According to PET-OMat-S (machine-learned potential), Mg4HfSnSi2N8 [P1] has a formation energy from the elements of -1.04 eV atom⁻¹. At the DFT (PBE) level, Bi₂CdS₄ [I4̄2d] (pressurized to 6 GPa) shows a volume of 20.9 A^3/atom.